Simulation summary

Formula & Symmetry & Method & Shear modulus μ [GPa] & Young's modulus E [GPa] \\
\hline
Cs$_2$LiYI$_6$ & Fm$\bar{3}$m & r2SCAN+rVV10 & 10 & 25 \\
K2NiF6 & Fm-3m & r2SCAN+rVV10 & 15 & 38 \\
Cs2LiLuI6 & Fm-3m & r2SCAN meta-GGA & 8 & 21 \\
copper magnesium tin sulfide (Cu$_2$MgSnS$_4$) & I$\bar{4}$2m & r2SCAN meta-GGA & 26 & 71 \\
sodium hexafluorostannate(IV) (Na$_2$SnF$_6$) & P4$_2$/mnm & r2SCAN+rVV10 & 14 & 37 \\
RbCu$_2$TaTe$_4$ & Ama2 & r2SCAN+rVV10 & 9 & 25 \\
CaPtSi & P2$_1$3 & r2SCAN meta-GGA & 23 & 64 \\
BaPtAl$_3$ & I4mm & r2SCAN meta-GGA & 36 & 94 \\
tetragonal Pt2SmSi2 & #129 & r2SCAN meta-GGA & 51 & 138 \\
fluorite-type ScH2 & Fm-3m & r2SCAN meta-GGA & 73 & 177 \\
Ba$_2$TaN$_3$ & C2/c & r2SCAN+rVV10 & 32 & 84 \\